Crystal  Case  Method  Remark  ⁹⁹Tc dipolar hyperfine constant b (A∥ = a + 2b) [MHz]
m-HfO2  Tc substitutional on Hf, charge +2, spin 1/2, about C1 symmetry, nucleus: Tc with 7 O at 1.82 to 2.27 Å, part of the defect and with the most spin  DD-PBE0 on HSE06 geometries  transition-metal guests' couplings missed their lab check; the orbital term is left out, and may be large  136
α-Al₂O₃  substitutional Tc impurity at the Al site (Tc_Al), charge +3, spin 1/2, about C1 symmetry, nucleus: Tc with 6 O at 1.76 to 1.97 Å, part of the defect and with the most spin  DD-PBE0 on HSE06 geometries  transition-metal guests' couplings missed their lab check; the orbital term is left out, and may be large  -138